Simulation summary

compound	space group	case	theory	mean distance to the nearest neighbour [Å]	shortest distance from Sb to its first shell of neighbours [Å]	longest distance from Sb to its first shell of neighbours [Å]
cadmium monoantimonide (CdSb)	Pbca, #61	under biaxial strain of -3% in the (010) plane, other dimensions fixed	PBE	2.806	2.806	3.103